Computed values

* Rb2CdZnF6 [Fm-3m]: PET-MAD-S 1.6 (machine-learned potential) bulk elastic modulus 72 GPa
* A15 V$_{3}$Ir: r²SCAN lattice constant a 4.756 angstrom, ρ 10.65 g/cc, average nearest-neighbour interatomic distance 2.448 angstrom, minimum distance from Ir to its nearest neighbors 2.659 angstrom, distance from iridium to the furthest atom in its first coordination sphere 2.659 angstrom; vs measured: a = 4.785 Å (Cr3Si type)
* hexagonal LaIrZn [P-6m2, hexagonal], +1.6% uniaxial strain along [1-100]: PBEsol lowest zone-center optical phonon frequency (negative if imaginary) 70.05 cm^-1
* MnPtNi2 [C2/m]: r2SCAN+rVV10 net magnetization 1.35 μB per atom
* BaAu2SiTe3Se [P1], -1.6% uniaxial strain along [100]: HSE06 distance from tellurium to the furthest atom in its first coordination sphere 2.605 angstrom, mean strain normal to the load axis 0.483 %
* tetragonal ScAgSe$_{2}$ [P-42$_{1}$m, tetragonal]: r²SCAN (remark: doubtful) conduction-band effective mass 1.00 m₀
* tetragonal ZnGa$_{2}$S$_{4}$ [P-42m, tetragonal]: MACE-MPA-0 (machine-learned potential) lowest zone-center optical phonon frequency (negative if imaginary) 95.09 cm^-1
* cubic ScIr$_{2}$Ga [Fm-3m, cubic]: PET-OMat-S (machine-learned potential) cell volume per atom 15.4 A^3/atom
* tetragonal SrMgZrPt$_{2}$ [I-4m2, tetragonal], on the lattice of SrMgTiPt2: r²SCAN average DOS within approximately ±0.2 eV of the Fermi level 0.761 states/eV per atom, Drude plasma energy ħω_p averaged over directions 3.365 eV, unscreened plasma energy in the basal plane 3.412 eV, unscreened plasma frequency along c 3.269 eV, directionally averaged resistivity–mean free path product 16.61 10⁻¹⁶ Ω m², ρλ figure of merit for basal-plane transport 15.88 10⁻¹⁶ Ω m²
* tetragonal Ir$_{2}$Ni$_{2}$GeSi [P4mm, tetragonal]: r²SCAN lowest zone-center optical phonon frequency (negative if imaginary) 72.82 cm^-1
* TiSi3C4 [Pmm2]: PBEsol cell volume per atom 11.0 A^3/atom
* orthorhombic CrNi$_{5}$ [Cmmm, orthorhombic], on the lattice of WNi5: OFR2 average DOS within approximately ±0.2 eV of the Fermi level 1.446 states/eV per atom, electron spin polarization in an energy window around E$_{F}$ 2.45 %, maximum site-projected spin moment 2.321 μ_B
* rhombohedral Ca$_{4}$N$_{2}$HCl [R-3m, rhombohedral]: r²SCAN lowest zone-center optical phonon frequency (negative if imaginary) 68.23 cm^-1, average high-frequency dielectric constant 4.529, polarization-averaged long-wavelength refractive index 2.128, optical birefringence (extraordinary minus ordinary) -0.060
* cubic CaZnGe [F-43m, cubic]: vdW-DF average DOS within approximately ±0.2 eV of the Fermi level 0.087 states/eV per atom
* MgC2 [C2/m]: r2SCAN-L cell volume per atom 11.9 A^3/atom
* tetragonal Si$_{4}$C$_{3}$Ge [I-42m, tetragonal], at 2.5 GPa: vdW-DF3-opt1 (remark: doubtful: the gap is so narrow that the bands may be crossed or inverted) calculated bandgap energy 0.11 eV